DFT results

orthorhombic GaPdLa (Pnma, #62) | r²SCAN | magnetic moment 0.00 μB/atom
rhombohedral GaInZn₃O₆ (R3m, #160) | r²SCAN | magnetic moment 0.00 μB/atom
rhombohedral Ga₁₂TlAs₁₃ (R3, #146) | r²SCAN | magnetic moment 0.00 μB/atom
Cr2Si (Fddd) | revTPSS | magnetic moment 0.00 μB/atom
tetragonal KB₅C (P4mm, #99) | r²SCAN+rVV10 | magnetic moment 0.00 μB/atom
orthorhombic Sn₇Ga₁₆NiO₄₀ (Pmm2, #25) | r²SCANh | magnetic moment 0.00 μB/atom
tetragonal GaInMgS₄ (P4₁22, #91) | r²SCAN+rVV10 | magnetic moment 0.00 μB/atom
Mn3N (P6322) | r²SCAN | magnetic moment 0.00 μB/atom
rhombohedral Pt₂CsSe₃ (R3̄m, #166) | r²SCAN | magnetic moment 0.00 μB/atom
trigonal ZnP₂O₆N₂H₆ (P3̄, #147) | r²SCAN+D4 | magnetic moment 0.00 μB/atom
LiRhSi2O6 (C2/c) | r²SCAN | magnetic moment 0.00 μB/atom
Cr3RuO6 (C2) | r²SCAN | magnetic moment 0.00 μB/atom
Zr8Pb5C6 (P2/m) | r²SCAN | magnetic moment 0.00 μB/atom
V3AuC2 (C2/m) | r²SCAN | magnetic moment 0.00 μB/atom
α-Si₃N₄ | r²SCAN | magnetic moment 0.00 μB/atom
rhombohedral Ac₂NF (R3̄m, #166) | r²SCAN | magnetic moment 0.00 μB/atom
triclinic Si₂P₂H₇ (P1̄, #2) | r²SCAN | magnetic moment 0.00 μB/atom
orthorhombic Y₂BaTe₄ (Pnma, #62) | HSEsol | magnetic moment 0.00 μB/atom
tetragonal Sc₄SiTe₄ (I4/m, #87) | r²SCAN | magnetic moment 0.00 μB/atom
monoclinic Ni₉Fe₃Mg₂P₇ (P2₁/m, #11) | r²SCAN | magnetic moment 0.00 μB/atom
hexagonal Mo₃Ti₂N₆ (P6₃/mcm, #193) | r²SCAN (remark: the magnetic order is undecided) | magnetic moment 0.07 μB/atom
monoclinic CrTlGeSeS₃ (P2₁/m, #11) | r²SCAN (remark: the magnetic order is undecided) | magnetic moment 0.43 μB/atom
trigonal Ni₂CoSi₆ (P3̄m1, #164) | r²SCAN | magnetic moment 0.00 μB/atom
B2 PdSc | r²SCAN | magnetic moment 0.00 μB/atom
Mn3B4 (Immm) | r²SCAN | magnetic moment 1.01 μB/atom
orthorhombic TaKB₂O₆ (Pmn2₁, #31) | r²SCAN | magnetic moment 0.00 μB/atom
hexagonal Be₅CuZr₃ (P6̄2m, #189) | r²SCAN | magnetic moment 0.00 μB/atom
orthorhombic Th₂Cs₂Se₅ (Cmc2₁, #36) | r²SCAN+rVV10 | magnetic moment 0.00 μB/atom
tetragonal Ga₄Fe₄B (P4/mcc, #124) | r²SCAN (remark: the magnetic order is undecided) | magnetic moment 1.03 μB/atom
triclinic WTe₂SO₁₂ (P1̄, #2) | r²SCAN+D4 | magnetic moment 0.00 μB/atom
monoclinic Hf₄Lu₂BaS₁₂ (C2/m, #12) | r²SCANh | magnetic moment 0.00 μB/atom
triclinic MoTa₆PtLa₈O₃₂ (P1, #1) | r²SCAN | magnetic moment 0.00 μB/atom